Computed values

formula	case	theory	remark	result
non-defect Si–Si bond near the interface of Si(001) covered by Si4O5N2	1.0 Å into the Si from interface 1, at a site bonded to 1 O + 3 Si	TASK	one site in one model; one charge is only metastable; the same calculation in HSE06 missed its lab check	E_t − E_v (+2/0), Si -1.04 eV
regular Si-Si bond with added 2 H near the interface of SiO2 on Si(001)	0.2 Å into the amorphous SiO2 from interface 2	TASK	one site in one model; one charge is only metastable; the passivant doesn't stay bonded at the defect; the defect moves or rebonds away from this site; the same calculation in HSE06 missed its lab check	E_t − E_v (+2/+1), Si -0.38 eV; E_t − E_v (+1/0), Si -2.14 eV
O vacancy near the interface of Hf0.5Zr0.5O2/SiO2 on the (001) surface of Si	2.6 Å into the amorphous SiO2 from interface 3, the second interface of SiO2 with Hf0.5Zr0.5O2, at a site bonded to 1 Hf + 1 Si	TASK	one site in one model; the same calculation in HSE06 missed its lab check	E_t − E_v (+2/+1), Si 0.06 eV; E_t − E_v (+1/0), Si 0.17 eV
H_i close to the Si(001)–Al2O3 boundary	0.2 Å into the Si from interface 2, the lower (001) face of Si against Al2O3, bonded to 1 O at charge +1, bonded to 1 Si at charge -1	r2SCAN	one site in one model; the same calculation in HSE06 missed its lab check	E_t − E_v (+1/-1), Si 0.38 eV